According to PBE, Bi on the Se site in a sheet of Sb2SeTe2 (at an equibiaxial in-plane strain of +1.2%, 1 of every 7 replaced) has an a of 4.283 angstrom, a thickness d from the bottommost to the topmost atom of 7.125 angstrom, a ⟨d_NN⟩ (dopant site, 6-fold coordination) of 3.134 angstrom and a per-atom area change ΔA/A_0 of 0.000 %.

At the PBE level, Al substituting for Si (next to 6 Fe and 2 Mn) in Mn3Fe3Si2 in R3m (1 in 8) (remark: doubtful) shows an a of 3.970 angstrom, a lattice parameter c of 19.51 angstrom, a ⟨d_NN⟩ (dopant site, 8-fold coordination) of 2.478 angstrom and a volume change per atom of 0.878 %.

At the PBE level, S substituting for N (next to 3 Ge) in Ge3Si3N8 in R3 (1 in 16) shows an a of 9.634 angstrom, a lattice parameter c of 5.907 angstrom, a ⟨d_NN⟩ (dopant site, 3-fold coordination) of 2.218 angstrom and a volume change per atom of 5.023 %.

At the PBE level, Ni on the Rh site in cubic Rh2Ca in Fd-3m, #227 (1 out of 16) shows an a of 7.541 angstrom, a ⟨d_NN⟩ (dopant site, 6-fold coordination) of 2.627 angstrom and a volume change per atom of -0.871 %.

According to PBE, orthorhombic MoNb in Cmmm, #65 has an a of 3.227 angstrom, a unit-cell parameter b of 4.598 angstrom, a lattice parameter c of 4.525 angstrom, a crystallographic density D_x of 9.340 g/cm3, a mean distance to the closest neighbouring atom of 2.779 angstrom and a shortest nearest-neighbor distance of 2.779 angstrom.

At the PBEsol level, rhombohedral Cd2NF in R-3m, #166 shows an a of 3.455 angstrom, a lattice parameter c of 16.64 angstrom, a crystallographic density D_x of 7.471 g/cm3, a mean distance to the closest neighbouring atom of 2.375 angstrom and a shortest nearest-neighbor distance of 2.315 angstrom.

According to PBE+D3(BJ), CdGeCl6 in R3 has an a of 6.365 angstrom, a lattice parameter c of 17.30 angstrom, a crystallographic density D_x of 3.264 g/cm3, a mean distance to the closest neighbouring atom of 2.368 angstrom and an average layer spacing d_avg of 5.766 angstrom.

At the PBEsol level, triclinic CrMoB8 in P-1, #2 shows an a of 2.891 angstrom, a unit-cell parameter b of 3.985 angstrom, a lattice parameter c of 7.402 angstrom, a crystallographic density D_x of 4.952 g/cm3, a mean distance to the closest neighbouring atom of 1.826 angstrom and an avg. distance from Cr to its 12 NNs of 2.184 angstrom.